Compound & Case & Functional & Remark & Enthalpy relative to the separated reactants at 298 K [kJ/mol] \\
\hline
reactant complex of the gas-phase abstraction Cu(dmap)2 + OH → Cu(CH3N(CH3)CH2C(CH3)O)(dmap) + H2O & singlet; dmap: 1-dimethylamino-2-propoxide & ωB97M-V//ωB97X-D3(BJ) & not checked against measurements & -84.1 \\
initial complex of HfH$_{3}$I with BH$_{3}$ on the gas-phase ligand-exchange pathway to HfH$_{4}$ + BH$_{2}$I & multiplicity: singlet & ωB97M-V//ωB97X-D3(BJ) & not checked against measurements & -237.5 \\
reactant complex (RC) for Sb(N(CH$_{3}$)$_{2}$)3 + Cl → Sb(CH$_{3}$NCH$_{2}$)(N(CH$_{3}$)$_{2}$)2 + HCl, a gas-phase abstraction & calculated as a doublet & r2SCAN-D4//ωB97X-D3(BJ) & not checked against measurements & -188.8 \\
complex of MoO(C$_{2}$H$_{5}$)Cl$_{2}$ with Al(C$_{2}$H$_{5}$)$_{2}$Cl formed when MoOCl$_{3}$ and Al(C$_{2}$H$_{5}$)$_{3}$ exchange ligands in the gas phase & calculated as a doublet & PW6B95-D3(BJ)//ωB97X-D3(BJ) & not checked against measurements & -204.0 \\